DFT (PBEsol) gives InAlO3 (space group R3c) a CBM effective mass of 0.28 mₑ.
HSE06 hybrid DFT gives H1 Mg1 P1 Ra1 (space group P3m1) (on the lattice of RaMgAsH) a lowest optical phonon frequency at Γ (imaginary shown as negative) of 106.3 cm^-1.
DFT (PBEsol) gives C2 S1 Se1 Zr4 (space group P6̄m2) a mean atomic volume of 15.5 Å³ per atom.
DFT (PBEsol) gives Al1 Ga1 O8 V2 (space group C2/m) a mean atomic volume of 11.1 Å³ per atom.
HSE06+D3(BJ) predicts that F1 O1 P1 (space group P2₁) has a theoretical energy band gap of 5.32 eV.
PET-OMAD-S (machine-learned potential) gives S2 Se1 Y2 (space group Immm) (+4.5% shear strain between [010] and [100]) an energy relative to the unstrained structure of 4.211 meV atom⁻¹ and a shear stress component of 1.119 GPa.
r²SCAN+D4 gives I1 O3 Rb1 (space group R3m) a lowest optical phonon frequency at Γ (imaginary shown as negative) of 81.84 cm^-1, a direction-averaged optical dielectric constant of 3.392, a zero-frequency electronic refractive index (directional average) of 1.842 and an extraordinary minus ordinary refractive index of -0.137.
ωB97X gives Au4 H4 S3 Se1 (space group Cm) (-2.4% biaxial strain in the (100) plane) a theoretical direct band gap of 6.203 eV.